| crystal | symmetry | case | functional | calculated electronic band gap [eV] |
|---|---|---|---|---|
| YMn2GeSi (100) surface | I4mm, tetragonal | film thickness 5.8 Å | DFT-HSE06 | 0.0 |